At the DFT (PBEsol) level, FeCSi in C2/m (remark: not the ground state) shows a mean distance from the C site to its first shell of neighbours of 1.472 Å.
According to DFT (PBEsol), Sn$_4$C$_5$ in C2/m has a mean distance from the C site to its first shell of neighbours of 2.321 Å.
According to DFT (PBEsol), Ba$_5$YC$_6$ in C2/m (on the lattice of Ba5YO6) (remark: doubtful) has a mean distance from the C site to its first shell of neighbours of 2.371 Å.